Calculated properties

At the rev-vdW-DF2//r2SCAN+rVV10 level, a neutral Al atom on Ga's site in GaAs (001) (clean, c(4x4) beta reconstruction) (1.28 nm² cell) (remark: r2SCAN+rVV10 missed its lab check) shows a segregation energy from the ninth atomic layer to the third atomic layer (negative if favourable) of 0.05 eV, a segregation energy from the ninth atomic layer to the fifth atomic layer (negative if favourable) of 0.00 eV and a segregation energy from the ninth atomic layer to the seventh atomic layer (negative if favourable) of 0.00 eV.
According to RPBE//r2SCAN+rVV10, a neutral Zn atom on Ga's site in GaAs (001) (clean, c(4x4) beta reconstruction) (1.28 nm² cell) (remark: r2SCAN+rVV10 missed its lab check; may include the trapping of the dopant's carrier) has a segregation energy from the ninth atomic layer to the third atomic layer (negative if favourable) of -0.01 eV, a segregation energy from the ninth atomic layer to the fifth atomic layer (negative if favourable) of 0.12 eV and a segregation energy from the ninth atomic layer to the seventh atomic layer (negative if favourable) of 0.01 eV.
At the HSE06-D3(BJ)//r2SCAN+rVV10 level, a neutral Te atom on P's site in H-covered InP(001)-2×2 (one H on each dimer, 1.39 nm² cell) (remark: r2SCAN+rVV10 missed its lab check) shows a segregation energy from the ninth atomic layer to the third atomic layer (negative if favourable) of -0.30 eV, a segregation energy from the ninth atomic layer to the fifth atomic layer (negative if favourable) of -0.20 eV and a segregation energy from the ninth atomic layer to the seventh atomic layer (negative if favourable) of -0.13 eV.
According to HSE06-D3(BJ)//r2SCAN+rVV10, a neutral Si atom on Ga's site in GaAs (001) (clean, c(4x4) beta reconstruction) (1.28 nm² cell) (remark: r2SCAN+rVV10 missed its lab check; its electronic state is in doubt) has a segregation energy from the ninth atomic layer to the third atomic layer (negative if favourable) of -0.91 eV, a segregation energy from the ninth atomic layer to the fifth atomic layer (negative if favourable) of -0.37 eV and a segregation energy from the ninth atomic layer to the seventh atomic layer (negative if favourable) of -0.20 eV.
At the HSE06-D3(BJ)//r2SCAN+rVV10 level, a neutral S atom on P's site in H-covered InP(001)-2×2 (one H on each dimer, 1.39 nm² cell) (remark: r2SCAN+rVV10 missed its lab check) shows a segregation energy from the ninth atomic layer to the third atomic layer (negative if favourable) of -0.39 eV, a segregation energy from the ninth atomic layer to the fifth atomic layer (negative if favourable) of -0.15 eV and a segregation energy from the ninth atomic layer to the seventh atomic layer (negative if favourable) of -0.08 eV.